| Crystal | System | Method | Remark | Result |
|---|---|---|---|---|
| aqueous H₂O₂/H₃O⁺ oxidation of the Ge-Si bond in the SiGe model cluster GeH₂(SiH₃)-SiH₃ | 3 additional explicit water molecules, 1 M preassociated etchant, single-step oxidation | ωB97M-V/C-PCM//B3LYP-D4 | this method missed its lab check; the change with temperature is unreliable; probably too high, as this functional overestimates saddles with a long O-O bond; ωB97M-V's barriers for Ge and SiGe are far above those from measured etch rates | per-bond log10 TST rate (rate in s⁻¹) for 1 M preassociated etchant at T = 80 °C -9.0 |
| 4H-carborundum | phosphorus atom occupying a silicon lattice site neighboring a nitrogen atom occupying a carbon lattice site (P_Si–N_C), lowest formation energy configuration for each q | DD-r²SCAN | the pair may not be bound; not checked against measurements | V_rel (q = +2, EF = VBM) -4.8 Å3; relaxation volume in charge state +2 with the Fermi level at the conduction band minimum -3.9 Å3; biaxial strain coefficient of the formation energy ((001) plane, tensile strain positive) in charge state +2, Fermi energy at the valence-band maximum 56 meV/%; strain sensitivity of the defect formation energy under [100] uniaxial tensile stress, signed minimum over orientations (q = +2, Fermi level at VBM) 21 meV/%; max ∂E_form/∂ε for [100] uniaxial stress, tension positive, maximum taken over orientations, charge state q = +2, εF = VBM 23 meV/% |